crystal; case; theory; remark; thickness coupling coefficient kt² [%]
(Mg, Ti)-codoped w-AlN with Mg on 16.7% and Ti on 16.7% of cation sites; fully relaxed, single Al32Mg8Ti8N48 SQS; r²SCAN+rVV10; this method missed its lab check; 11.9